At the r2SCAN level, LaRh3PtB (P6/mmm) shows a mean Bader basin volume (La) of 19.6 Å³, a mean Bader basin volume (Rh) of 16.3 Å³, a mean Bader basin volume (Pt) of 19.7 Å³ and a mean Bader basin volume (B) of 7.0 Å³.
According to r2SCAN, rhombohedral BaCuAl2 (R3m, no. 160) has an absorption of a small sphere in water (400 to 700 nm) of 18 μm²/μm³ and an absorption of a small sphere in water (700 to 1350 nm) of 8.0 μm²/μm³.